Calculated properties

With PBE0-D3(BJ)//ωB97X-D3(BJ), we obtain for the gas-phase dissociative electron attachment e⁻ + MgCl(NHMe) → Mg(NHMe) + Cl⁻ (remark: not checked against measurements) a thermodynamic energy threshold E_thr at 0 K of 1.18 eV.
With LAK, we obtain for orthorhombic lithium calcium silicide LiCa2Si3 (Pnnm) (crystal structure from r2SCAN, cell edges c, a, b in order of increasing length) a ballistic conductance per unit area across the (111) plane of 0.259 ×10¹⁵ S/m².
Calculations on adsorbed Mo(PF3)5 on tetragonal MoSi2(112) (Si termination, Si precoverage 15.7 nm⁻²) (periodic surface cell of 1.65 square nanometres) with r2SCAN+rVV10//rev-vdW-DF2 (remark: the same calculation in rev-vdW-DF2 missed its lab check on clean surfaces; the surface itself rearranges; the layer rearranges into a lower form than its reference; the search may have missed a lower arrangement of the layer; the layer is metastable) yield a formation energy (reference phases: Mo(s), HF(g), PH3(g), H2(g)) of -12.34 eV and a ΔE_ads relative to the clean surface (positive = weaker adsorption) of -0.81 eV.
Calculations on the etch step (*O)3Si(OH) + HF(g) + NH3(g) → (*O)2SiF(OH) + *OH + NH3(g) (HF breaking the Si-O back bond, with NH3 as the proton's relay) on α-quartz SiO2(10-10) with 7.6 vicinal silanols per nm² (1.31 nm² cell) with rev-vdW-DF2//r2SCAN+rVV10 (remark: r2SCAN+rVV10 missed its lab check on barriers) yield an activation energy from the adsorbed state of 1.49 eV, a TS energy relative to isolated reactants of 0.14 eV and a reverse barrier from the adsorbed products of 0.11 eV.
With r2SCAN meta-GGA, we obtain for a single interstitial Ru atom in a-HfO2 (0 charge state, average over supercells) (remark: a learned potential made the glass) a Bader charge on the ruthenium (Ru) atom at the migration transition state of 0.27 e, a transition-state total magnetic moment for migration of 0 μB, a nearest-neighbor distance of Ru at the transition state of migration of 1.97 angstrom and an E_strain(TS) of the amorphous host, migration of 3.02 eV.
Calculations on the fifth transition state in the aqueous cleavage of the Si-N bond of Si(NH2)3-NHSi(CH3)3 (a cluster model of SiCN) by HF with H3O⁺ (3 further explicit waters, etchant at 1 mol/L, its parts already together, associative path; at this point: H transfer) with B3LYP-D4/C-PCM yield a Si(central)–N(leaving) bond length of 1.931 angstrom and a modulus of the imaginary frequency ω_i of 799 cm⁻¹.
With a collision-limit estimate on ωB97M-V//PBE0-D3(BJ), we obtain for the gas-phase reaction GaMe3(SMe2) → GaMe3 + Me2S (remark: not checked against measurements; at the collision or kT/h limit) an upper bound on log10(k∞/s⁻¹) at 400 °C of 13.1.
Calculations on the gas-phase reaction HfCpF3 → HfCpF2 + F with a collision-limit estimate on CCSD(T)//PBE0-D3(BJ) (remark: not checked against measurements) yield an upper bound on log10(k∞/s⁻¹) at 200 °C of -53.9, an upper bound on log10(k∞/s⁻¹) at 300 °C of -41.3 and an upper bound on log10(k∞/s⁻¹) at 400 °C of -32.4.
Calculations on the etch step (*Ge)(*Si)(*SiF)SiF + HF(g) → (*Si)(*SiF)SiF2 + *GeH (HF breaking the Si-Ge back bond; Ge in place of one of the site's Si neighbours) on dimerized Si(100)-(2×1) with one terminal Si-F bond per dimer atom (lateral cell size: 1.18 nm²) with RPBE//r2SCAN+rVV10 (remark: not checked against measurements) yield an energy change on adsorption of the intact reactant (negative if bound) of 0.00 eV and an energy change on forming the product from the separated reactants of -0.10 eV.
With rev-vdW-DF2, we obtain for the transition state for diffusion of B into the Al-terminated Al3Ta(110) surface (1.4 B atoms/nm², between its most stable site on the surface and that up to 2.15 Å deep) (remark: the saddle leads to a state with a displaced host atom) a B height above the topmost atoms of the clean surface of -0.95 angstrom, a nearest-neighbor B–Al distance of 2.11 angstrom, a nearest-neighbor B–Ta distance of 2.30 angstrom and a QTAIM charge of B of -2.84 e.
Calculations on gaseous MoO(SiH3)Cl3 with ωB97X-D3(BJ) yield a dipole moment μ of 1.04 D.
With r2SCAN-D4//ωB97X-D3(BJ), we obtain for the gas-phase ligand exchange Ni(CH2CHCH2)Cp + SiH2Cl2 → NiHCp + SiHCl2CH2CHCH2 (remark: not checked against measurements; the saddle lies below the separated products; part of the path wasn't followed, so the barrier may be higher) a Δ‡H at 298 K (singlet PES, referenced to separated reactants) of 83.6 kJ/mol.
Calculations on the reaction Mo(N(CH3)2)(NH)* → Mo(N(CH3)2)* + NH* on Mo/N-terminated β-Mo2N(001) with r2SCAN+rVV10//rev-vdW-DF2 (remark: this method puts whole depositions too far uphill) yield an energy change of the surface reaction, each species adsorbed on its own of 0.85 eV.
With LAK on r2SCAN geometries, we obtain for an O atom (bonded to 3 Ga; 3.38 Å from the defect) at an O vacancy (charge 0; the missing O was bonded to 4 Ga; nearest metals Ga at 1.5 Å, Ga at 1.8 Å, Ga at 2.3 Å, Ga at 2.3 Å and Ga at 3.4 Å) in amorphous Ga2O3 (remark: such values missed their lab check; a learned potential made the glass) a ¹⁷O C_Q of 5.19 MHz.
Calculations on the gas-phase DEA reaction SiCl2Br2 + e⁻ → SiCl2Br⁻ + Br with PBE0-D3(BJ)//ωB97X-D3(BJ) (remark: not checked against measurements) yield a thermodynamic energy threshold E_thr at 0 K of 0.91 eV.
Calculations on hexagonal La-Zn-Ga compound LaZnGa (P6_3/mmc) (r²SCAN geometry) with r2SCAN + spin-orbit coupling + Boltzmann transport with a constant relaxation time (remark: the same calculation in r2SCAN missed its lab check on Hall coefficients for a constant mean free path; the mean Hall coefficient's sign depends on the scattering that is assumed) yield an ordinary R_H at 295 K (H ∥ a, low-field limit, negative if electron-like) of 1.72 ×10⁻¹⁰ m³/C, an initial slope dρ_H/dB of the ordinary Hall resistivity at 295 K for B ∥ c (negative if electron-like) of 9.74 ×10⁻¹⁰ m³/C and an ordinary R_H at 295 K (low-field limit, directional average, negative if electron-like) of 4.39 ×10⁻¹⁰ m³/C.